Computed values

formula & space group & system & method & remark & result \\
\hline
gas-phase ion-pair formation e⁻ + TeMe(NCO) → TeMe⁺ + NCO⁻ + e⁻ & - & - & ωB97M-V//ωB97X-D3(BJ) & not checked against measurements & thermochemical threshold energy at 0 K 7.39 eV \\
InGaZnO4 & P2/m & vacancy of In next to a vacancy of O, with its cations ordered, on the In site with 6 O neighbours at a mean 2.19 Å and the O site with 3 In + 1 Zn neighbours at a mean 2.12 Å, net spin 1 μB at charge 0 and 0 μB at charge -1 & HSE06 & - & transition level above valence band (0/-1) 1.11 eV; transition level below conduction band (0/-1) 1.91 eV \\
H3PO4-mediated hydrolytic Si-O cleavage of SiF3-OB(OH)2 (a cluster representing borosilicate glass) in water & - & extra explicit waters: 3, etchant: 1 M, mechanism: associative & PBE0-D3(BJ)/SMD//B3LYP-D4 & this method missed its lab check & Gibbs energy of the product complex relative to the separated reactants (25 °C) -1.9 kJ/mol \\
the aqueous oxidation of the Si-H bond of SiH(SiH3)2-H (a cluster model of silicon) by HOCl & - & 3 further explicit waters, etchant at 1 mol/L, one-step oxidation & ωB97M-V/SMD//B3LYP-D4 & this method missed its lab check; B3LYP-D4 and ωB97M-V disagree, so the saddle may be misplaced & gas-phase electronic part of the Gibbs energy barrier at 25 °C 115.1 kJ/mol; continuum solvation part of the Gibbs energy barrier at 25 °C -5.3 kJ/mol; zero-point part of the Gibbs energy barrier at 25 °C -5.6 kJ/mol; thermal enthalpy part of the Gibbs energy barrier at 25 °C 3.8 kJ/mol; entropic (-TΔS) part of the Gibbs energy barrier at 25 °C 41.9 kJ/mol \\
clean Al(111) surface & - & N atom (bonded to 2 C and Hf; one of 2 alike) of intact adsorbed Hf(NMe2)4, adsorbed at an areal density of 0.91/nm² & RPBE ΔSCF on r²SCAN+rVV10 geometries & not checked against measurements; the hole is probably overscreened in this small cell; a charge-transfer final state, so the main line may lie higher & core-level N 1s binding-energy shift (relative to N bonded to 2 C and Hf in gaseous Hf(NMe2)4, after adding the adsorbate-free surface's work function) -0.33 eV \\
nickel monoaluminide & Pm-3m & C at a vacancy trap on the Al sublattice, C next to 5 Ni and 1 Al, host Ni displaced off the lattice sites, including the vacancy's formation, C taken from diamond, removed Al referred to the pure element & RPBE on rescaled r²SCAN geometries & not checked against measurements & solution energy (without zero-point energy) 3.78 eV \\
Al2Y & Fd-3m & randomly distributed Al vacancies, 9% of Al sites, equivalent to 5.9 per 100 total lattice sites, no thermal vibrations, isotropic average & PBEsol + Kubo-Greenwood & not checked against measurements & residual resistivity 106 μΩ cm; residual resistivity per defect concentration 18 μΩ cm per % of sites \\
gas-phase reaction GaMe3(OH2) → GaMe3 + H2O & - & - & PBE0-D3(BJ) & - & Ga-O distance to the leaving ligand in the reactant 2.276 Å; total Wiberg-Mayer bond order to the leaving ligand 0.25; relaxed force constant of the bond that breaks 35 N/m; Bader charge on the leaving ligand in the reactant 0.04 e; electronic dissociation energy to unrelaxed fragments 48 kJ/mol \\